* bare W(110) surface, reaction MoO2Cl2 → MoO2Cl* + Cl* (dissociative adsorption), 1.13 nm² cell: RPBE//r2SCAN+rVV10 (remark: not checked against measurements) reaction energy (from the separated reactants to the product) -2.99 eV, reaction energy (from the separated reactants to the product, at the best site found) -3.38 eV
* additional C atom in a-Ta₄N₅, mean over cells, no tunneling: r2SCAN + harmonic transition-state theory (remark: not checked against measurements; the glass itself settled at a site, which makes this unsure; for H in metallic glasses such barriers are mostly above the measured ones; a learned potential made the glass; may be off by several orders of magnitude) log10 of the diffusivity in m²/s (25 °C) -64.1, log10 of the diffusivity in m²/s (100 °C) -52.6, log10 of the diffusivity in m²/s (400 °C) -32.1
* SiHBr2 adsorbed on Mo(111): rev-vdW-DF2 (remark: some starts fell apart, so it may be short-lived) net Bader charge on the adsorbate -0.62 e, work function change on adsorption (one adsorbate per 1.2 nm²) 0.06 eV, highest harmonic wavenumber of the adsorbate 1567 cm-1
* am-Ga₂O₃, O atom (bonded to 3 Ga; 2.90 Å from the defect) at an O vacancy (charge 0; the missing O was bonded to 4 Ga; nearest metals Ga at 1.4 Å, Ga at 2.0 Å, Ga at 2.1 Å, Ga at 2.2 Å and Ga at 3.4 Å): LAK on r2SCAN geometries (remark: such values missed their lab check; a learned potential made the glass) quadrupole coupling C_Q of ¹⁷O 4.56 MHz
* SiH3CH3 adsorbed on Si-terminated ZrSi2(021) (axes c < a < b): rev-vdW-DF2 zero-point energy change on adsorption 0.02 eV, net Bader charge on the adsorbate -0.04 e, work function change on adsorption (one adsorbate per 0.92 nm²) -0.55 eV, highest harmonic wavenumber of the adsorbate 3027 cm-1
* Y/F co-substituted anatase TiO₂ with 1 Y on the Ti sublattice and 1 F on the O sublattice per 8 f.u., lowest arrangement found, stress-free, space group Cm, the ideal anatase cell's axes a ≤ b: DFT (LDA) (remark: not checked against measurements; functionals give different space groups) lattice constant a 3.744 Å, lattice constant b 3.780 Å, lattice constant c 9.952 Å, volume per formula unit 35.21 Å³, largest deviation of a cell angle from 90° 0.7 degrees
* O vacancy with two H inside, in amorphous GaZnO (cation ratio Ga:Zn = 1:1): HSE06 (relaxed in HSE06) (remark: a learned potential made the glass; not checked against measurements) standard deviation over sites of the reaction energy per H of filling the vacancy from H2 gas (charge 0 when empty and 0 when filled, Fermi level at the conduction band minimum) 0.27 eV, standard deviation over sites of the reaction energy per H of filling the vacancy from H2 gas (charge +2 when empty and 0 when filled, Fermi level at the conduction band minimum) 0.31 eV
* second transition state in the aqueous cleavage of the Si-O bond of SiF3-OSO2OH (a cluster model of SiO2 in sulfuric acid) by OH⁻, 3 further explicit waters, etchant at 1 mol/L, associative path; at this point: H transfer: B3LYP-D4/C-PCM Si-O distance (bond to the leaving group) 1.684 Å, magnitude of the imaginary frequency 440 cm-1
* SiI₂OCH(CH₂N(CH₃)₂)(CH₃)* → SiI₂* + dmap* on the Ni/Si-terminated NiSi(111) surface, dmap: 1-dimethylamino-2-propoxide: optB88-vdW//rev-vdW-DF2 (remark: not checked against measurements; the surface itself rearranges; a bond is so stretched that an adsorbate may be little more than its pieces) reaction energy (each species adsorbed separately) -0.39 eV
* the aqueous cleavage of the Si-O bond of SiF3-OGe(OH)3 (a cluster model of SiGe's oxide) by HF2⁻, 3 further explicit waters, etchant at 1 mol/L, an alternative to the lowest path found, associative path: ωB97M-V/C-PCM//B3LYP-D4 (remark: this method missed its lab check; rough, as a constrained structure stands in for a saddle) Gibbs energy barrier at 25 °C (largest rise from the reactants or any minimum reached first) 27.7 kJ/mol
* Y(Hf) substitutional point defect at the 180° domain wall with (010) wall plane in FE orthorhombic Pca2_1 HfO₂, with the tetragonal pattern kept and the polar layers in register, charge -1, defect at (0, 0, 0) of the non-polar parent's cell, one defect per 53 Å² of wall: r2SCAN+rVV10 (remark: not checked against measurements; uncorrected for its images' field, which can attract the wall) binding energy to the wall (positive if they attract) 0.025 eV, size of its energy difference between the two domains 0.000 eV
* (0 0 1̄)//(0 2 3̄) asymmetric boundary (42°) in FeB-structured TiSi: RPBE (remark: not checked against measurements) grain boundary energy 1.39 J/m²
* InGaZnO₄ (P2/m, no. 10), tungsten–vacancy defect pair (W_In–V_Ga), Ga and Zn ordered in rows, charge +1, spin 1/2, on the In site with 6 O at a mean 2.19 Å, about C1 symmetry, nucleus: Zn with 4 O at 1.95 to 2.00 Å, 1.96 Å from the atom with the most spin: DD-PBE0 on HSE06 geometries (remark: not fully relaxed; the isotropic part lacks core polarization) isotropic ⁶⁷Zn hyperfine coupling a -18.3 MHz, axial ⁶⁷Zn hyperfine coupling b (A∥ = a + 2b) -2.02 MHz
* substitutional As on the Si site at the Si-terminated CoSi₂(111)/β-Si₃N₄(0001) coincidence interface, substituting on the most compressed Si site, one solute atom per 0.49 nm², matched at 4:1 surface cells, rotated by 0°, Si3N4 strained by -1.2% and -1.2%: DFT-r2SCAN (remark: not checked against measurements; an idealized interface, with no sites tried inside the Si3N4) segregation energy from a substitutional site in bulk CoSi2 (negative if bound) 0.95 eV
* Os (P63/mmc), H migration by the interstitial mechanism, at the highest saddle for diffusion in three dimensions, H next to 3 Os: DFT-r2SCAN vibrational energy ħω of H in the fixed host (lower of two modes across the path) 238 meV, vibrational energy ħω of H in the fixed host (higher of two modes across the path) 245 meV
* Mo₅Si₃ (I4/mcm, no. 140), randomly distributed substitutional Mo on Si sites, 6.2 per 100 lattice sites, or 17% of the Si sites, atoms at rest, averaged over directions: r2SCAN + Kubo-Greenwood on PBEsol geometries (remark: not checked against measurements; may be somewhat high, as the method gives the perfect crystal a resistivity too) residual resistivity 123 μΩ cm, residual resistivity per defect concentration 20 μΩ cm per % of sites
* α-cristobalite SiO₂(101) slab with single (Q3) silanols at a coverage of 4.9 nm⁻², C atom (in C4H11HfO3; bonded to 3 H and C; one of 2 alike) of the adsorbed product of the step O-Hf(OEt)3* + H2O → O-Hf(OH)(OEt)2* + EtOH (earlier: Hf(OEt)4 monomer binds at O-H and loses OEt as EtOH), coverage 0.61 per nm²: r2SCAN ΔSCF on r2SCAN+rVV10 geometries (remark: not checked against measurements; the product may have lower forms) core-level C 1s binding-energy shift (relative to C bonded to 3 H and C in gaseous Hf(OEt)4) -0.10 eV, initial-state part of the C 1s shift (relative to C bonded to 3 H and C in gaseous Hf(OEt)4) 0.46 eV, final-state (screening) part of the C 1s shift (relative to C bonded to 3 H and C in gaseous Hf(OEt)4) -0.56 eV
* amorphous silicon nitride with 20 at.% incorporated H (SiN:H, simulated as Si₄₄N₆₂H₂₆), reaction Si-N + NH3 → Si-NH2 + H-N of one molecule with one Si-N bond, at one 1.72 Å bond picked as typical, with the attacked Si bonded to 4 N, and the leaving N to 3 Si at angles of 123° and 147° to the bond, at the transition state: r2SCAN+rVV10 (remark: the glass is a bond-switching model; other bonds change too; the attacked bond doesn't fully break) Bader charge of the attacked Si 3.10 e, Bader charge of the leaving N -2.11 e, Bader charge of the molecule's N -1.54 e, Bader charge of the transferred H 0.50 e
* gas-phase reaction CoCp(CO)(N2) → CoCp(CO) + N2: a collision-limit estimate on CCSD(T)//PBE0-D3(BJ) (remark: not checked against measurements; a ground state's spin is unsure; a large T1 diagnostic) log10 of an upper bound on the high-pressure rate constant in s⁻¹ (200 °C) 10.9, log10 of an upper bound on the high-pressure rate constant in s⁻¹ (300 °C) 12.2, log10 of an upper bound on the high-pressure rate constant in s⁻¹ (400 °C) 13.0
* Cu (Fm3̄m, no. 225), (111) cleavage with As replacing Cu atoms at the fracture plane, 4.52 As per nm² or 1 per 4 primitive cells of the plane, neutral cell, cut between atomic planes 2.06 Å apart: DFT-r2SCAN rigid separation energy (at a rigid opening of 0.25 Å) 0.210 J/m², rigid separation energy (at a rigid opening of 0.45 Å) 0.526 J/m², rigid separation energy (at a rigid opening of 0.65 Å) 0.850 J/m², rigid separation energy (at a rigid opening of 0.9 Å) 1.209 J/m², rigid separation energy (at a rigid opening of 1.4 Å) 1.711 J/m², rigid separation energy (at a rigid opening of 2.2 Å) 2.081 J/m²
* an adlayer of Me-amd on Co(0001), 0.85 nm² cell, Me-amd: N,N'-dimethylacetamidinate: rev-vdW-DF2 (remark: not checked against measurements) mean formation energy per adsorbate (1.2 per nm², against CH4(g), NH3(g) and H2(g)) 3.15 eV, mean formation energy per adsorbate (2.4 per nm², against CH4(g), NH3(g) and H2(g)) 3.23 eV, mean formation energy per adsorbate (3.5 per nm², against CH4(g), NH3(g) and H2(g)) 3.50 eV
* gas-phase reaction AlMe2(NiPr2) → AlMe2(NHiPr) + propene: PBE0-D3(BJ) magnitude of the transition state's imaginary frequency 1109 cm-1, C-H distance in the transition state (breaking bond) 1.688 Å, N-C distance in the transition state (breaking bond) 1.545 Å, N-H distance in the transition state (forming bond) 1.163 Å
* La–La pair (neutral atoms, isolated), lowest electronic state found, spin-unrestricted: scalar-relativistic r2SCAN expectation value of S² (0.8 Å apart) 2.03, expectation value of S² (0.9 Å apart) 2.01, expectation value of S² (1 Å apart) 2.01, expectation value of S² (1.1 Å apart) 2.01, expectation value of S² (1.2 Å apart) 0.00, expectation value of S² (1.3 Å apart) 2.73
* bare W(110) vs. amorphous Si₃N₄ (4.3 nm⁻² NH₂, 4.3 nm⁻² NH), initial uptake of dichlorobis(cyclopentadienyl)hafnium after the inhibitor aniline (100 Pa; a layer with a one-molecule gap in each cell wherever it stays), precursor at 10 Pa: transition-state theory on optB88-vdW//r2SCAN+rVV10 (no better than guessing on published processes) (remark: r2SCAN+rVV10 missed its lab check on sticking probabilities; first steps on ideal surfaces, not a film's selectivity; one patch of a glass that a learned potential made; the limits are for a further step that takes 1 s or no time; the reference surface relaxed to a lower form; the slab has a lower form; this approach missed its lab check on selectivity; uptake on W(110) may be too high) lower limit of log10 of the uptake rate on W(110) over that on Si3N4 (250 °C) 2.5, lower limit of log10 of the uptake rate on W(110) over that on Si3N4 (350 °C) -0.1, upper limit of log10 of the uptake rate on W(110) over that on Si3N4 (250 °C) 5.6, upper limit of log10 of the uptake rate on W(110) over that on Si3N4 (350 °C) 5.6
* zinc-blende InP (F4̄3m, no. 216), hafnium on the indium site (Hf_In), charge +1, no free-carrier scattering, 1e20 defects/cm³, 300 K, relaxation-time approximation: PBEsol (partly with r2SCAN force constants) + T-matrix and Boltzmann transport (remark: the same calculation in r2SCAN missed its lab check on dopants that give free carriers; the defect's scattering is probably a little low) phonon frequency (below which 50% of the heat is carried) 1.2 THz, phonon mean free path (below which 50% of the heat is carried) 290 nm
* second transition state in the aqueous cleavage of the Si-O bond of Si(OH)-O at a corner of the prism Si6O9, on the edge between its two triangles, whose other corners bear H (a cluster model of SiO2) by water (helped by H3PO4), 3 further explicit waters, etchant at 1 mol/L, associative path; at this point: 2 H transfers: ωB97M-V/SMD//B3LYP-D4 Si-O Wiberg bond order (bond to the leaving group) 0.63, intrinsic atomic orbital charge on the central Si 1.87 e, intrinsic atomic orbital charge on the leaving O -1.00 e
* gas-phase dissociative ionization e⁻ + Ru(MeCp)2 → Ru(MeCp)⁺ + MeCp + 2 e⁻: PBE0-D3(BJ)//ωB97X-D3(BJ) (remark: not checked against measurements) thermochemical threshold energy at 0 K 11.36 eV
* a rearranged form of fluorinated wurtzite ZnO(10-10), with F, after replacing 1.5 O per nm² by 2 F each, 1.34 nm² cell: r2SCAN+rVV10 (remark: a rebuilt layer, which a real surface needn't reach) mean Bader charge before the modification (surface Zn bonded to 1 F of the added atoms) 1.36 e, mean Bader charge after the modification (surface Zn bonded to 1 F of the added atoms) 1.41 e, mean length of the intact back bonds to F, O before the modification (surface Zn bonded to 1 F of the added atoms) 1.994 Å, mean length of the intact back bonds to F, O after the modification (surface Zn bonded to 1 F of the added atoms) 2.015 Å
* wurtzite AlN (P63mc), Hf on Al's site next to interstitial N, charge -2, Cs symmetry, local vibrational mode: the highest of 3: RPBE at r2SCAN's lattice harmonic wavenumber (72-site cell, one k-point) 1051 cm-1
* Ru deposition on the (0001) face of Ru via thermal ALD half-cycles of Ru(acac)3 and Zn(C₂H₅)₂, doses: 10 Pa for 2 s then 100 Pa for 10 s, with 5 s purges, acac: acetylacetonate: a mean-field microkinetic model on rev-vdW-DF2 (worse than guessing on published processes) (remark: this model missed its lab check; the model has no sink for the precursor's carbon, so any that stays limits growth; no growth of Ru, with solid C favoured; that may be false, as this functional puts deposition too far uphill) net Ru growth per cycle (200 °C) 0.00 atoms/nm², net Ru growth per cycle (300 °C) 0.00 atoms/nm², net Ru growth per cycle (400 °C) 0.00 atoms/nm²
* amorphous In-Ga-Zn-O (In:Ga:Zn = 10:1:1), O atom (bonded to 3 In and 1 Zn; 3.06 Å from the defect) at an O vacancy holding two H (charge 0; as two H on metals; the missing O was bonded to 4 In; nearest metals In at 2.1 Å, In at 2.2 Å, In at 2.3 Å, In at 2.3 Å and In at 3.4 Å): HSE06 on r2SCAN geometries (remark: such values missed their lab check; a learned potential made the glass) quadrupole coupling C_Q of ¹⁷O 2.71 MHz
* tetragonal perovskite BaTiO₃, arsenic on the titanium site (As_Ti): DFT-HSE06 (remark: the perfect host is probably unstable at 0 K; the host's gap is unsure; this method missed its lab check) transition level above valence band (+1/-1) 2.45 eV, transition level below conduction band (+1/-1) 0.92 eV